Simulation summary

BaRhB(101) surface (P4/nmm), film 10.8 angstroms in thickness by PET-OMat-S (machine-learned potential) → surface energy γ 0.66 J/m2